tetragonal intermetallic WRu2Co in P4/mmm was studied in HSE06 (remark: doubtful: it includes the strain energy of another functional's geometry), where its formation enthalpy equals 0.15 eV per atom.

Within PBEsol, tetragonal calcium zirconium titanium nitride (Ca2ZrTiN4) in P4mm is found to have a formation enthalpy of -1.47 eV per atom.

Within r2SCAN, SrCu2Si2 in I4/mmm is found to have a formation enthalpy of -0.38 eV per atom.

Pt2AuCu in P4/mmm was studied in MACE-MPA-0 (machine-learned potential), where its formation enthalpy equals -0.03 eV per atom.

tetragonal intermetallic CaRhNiPb2 in I-4m2 was studied in HSE06, where its formation enthalpy equals -0.21 eV per atom.

Within MS0, tetragonal yttrium scandium indium nitride (YScIn2N4) in I-4m2 is found to have a formation enthalpy of -0.82 eV per atom.

tetragonal silver scandium selenide (AgScSe2) in I-42d was studied in MS-PBEl, where its formation enthalpy equals -0.98 eV per atom.

Within LDA, orthorhombic TiGeO4 in Cmmm (remark: doubtful: it includes the strain energy of another functional's geometry) is found to have a formation enthalpy of -2.70 eV per atom.

tetragonal copper indium gallium selenide (Cu2InGaSe4) in I-4 was studied in PBEsol, where its formation enthalpy equals -0.32 eV per atom.

Sn6Se2TeS3 in C2 was studied in HSE06, where its formation enthalpy equals -0.34 eV per atom.

Within PET-OMat-S+D3(BJ) (machine-learned potential), ScInY2N4 in C2/m is found to have a formation enthalpy of -1.44 eV per atom.

Within HSE06, trigonal niobium gallium nitride (NbGaN2) in P3m1 is found to have a formation enthalpy of -0.43 eV per atom.

orthorhombic intermetallic TaTiW6 in Cmmm was studied in HSE06 (remark: doubtful: it includes the strain energy of another functional's geometry), where its formation enthalpy equals -0.04 eV per atom.

Within PET-MAD-S 1.6 (machine-learned potential), orthorhombic Ga2BAs3 in Imm2 is found to have a formation enthalpy of -0.23 eV per atom.

tetragonal CdIn2GeN4 in I-42m was studied in PET-MAD-S 1.6+D3(BJ) (machine-learned potential), where its formation enthalpy equals -0.16 eV per atom.

Within r2SCAN, orthorhombic InAl3P3As in Pmm2 is found to have a formation enthalpy of -0.61 eV per atom.

Within HSE06, tetragonal intermetallic SrCuSn in P4/nmm is found to have a formation enthalpy of -0.44 eV per atom.

Within r2SCAN, tetragonal rubidium lithium magnesium sulfide (RbLiMgS2) in I-4m2 is found to have a formation enthalpy of -1.59 eV per atom.

LiSrSb in P-6m2 was studied in SevenNet-l3i5 (machine-learned potential), where its formation enthalpy equals -0.87 eV per atom.

scheelite-type YVO4 in I41/a was studied in PBEsol, where its formation enthalpy equals -3.10 eV per atom.

Within PBEsol, rhombohedral CdInSbSe in R3m is found to have a formation enthalpy of -0.29 eV per atom.

tetragonal intermetallic NbMnRu2 in P4/mmm was studied in r2SCAN-L (remark: doubtful: it includes the strain energy of another functional's geometry), where its formation enthalpy equals -0.26 eV per atom.

tetragonal intermetallic CaAgIn5 in P4/mmm was studied in r2SCAN, where its formation enthalpy equals -0.26 eV per atom.

tetragonal cadmium lead antimonide (CdPbSb2) in I-42d was studied in LDA, where its formation enthalpy equals 0.11 eV per atom.